First-principles data

Compound & Symmetry & Case & Theory & Result \\
\hline
CrTi2O6 & P-1, #2 & - & r2SCAN+U & heat of formation -2.82 eV atom⁻¹ \\
Hf5Se4 & I4/m, #87 & (1 1 0) surface & r2SCAN & r2SCAN energy change on adsorption of H2O without dissociation -0.71 eV \\
Li16Ta15PO48 & Cm & - & r2SCANh & computed Eg^SOC 3.59 eV; crystallographic density Dx 7.38 g cm⁻³; energy relative to competing phases 156 meV atom⁻¹ \\
WC-type VN & P-6m2, #187 & (11-22) surface & r2SCAN & E_surf 3.35 J m⁻² \\